First-principles data

formula	symmetry	system	theory	remark	E_surf [J/m2]	observed
Cu2In2Sb	C2/m	(100) surface, 8.6 Å film	DFT-r2SCAN	doubtful: it includes the strain energy of another functional's geometry	0.52	-
hcp Sn	P63/mmc	(0001) surface, 5.3 Å film	DFT-HSE06	doubtful: it includes the strain energy of another functional's geometry	0.27	Sn (I41/amd): mean surface energy = 0.685 J/m² (solid-vapour, at the melting point)
YGa3	Pm-3m	(111) facet, 14.6 Å thick layer	DFT (LDA)	doubtful: it includes the strain energy of another functional's geometry	1.16	-
ScFeSi	P4/nmm	(100) facet, 7.8 Å thick layer	HSE12s	doubtful: it includes the strain energy of another functional's geometry	0.42	-
monoclinic ScOF	P21/c	(010) surface, 7.7 Å film	DFT-PBEsol	-	2.04	-
SnPtGe	F-43m	(110) surface, 4.4 Å film	HISS	doubtful: it includes the strain energy of another functional's geometry	0.84	-
Cs2PoI6	Fm-3m	(111) facet, 6.8 Å thick layer	DFT-PBEsol	-	0.05	-
Co3Al4	R3m	(11-20) facet, 5.4 Å thick layer	WC	doubtful: it includes the strain energy of another functional's geometry	1.78	-
Hf5MoRu4	P4/mmm	(101) surface, 12.6 Å film	BEEF-vdW	doubtful: it includes the strain energy of another functional's geometry	2.83	-
MgScRhPd	F-43m	(110) facet, 8.9 Å thick layer	HISS	doubtful: it includes the strain energy of another functional's geometry	1.48	-
Al2CS	I-42d	(110) facet, 5.3 Å thick layer	DFT-PBEsol	-	1.63	-
InAl2NAs2	Cm	(010) facet, 7.5 Å thick layer	PET-MAD-S 1.6 (machine-learned potential)	-	0.56	-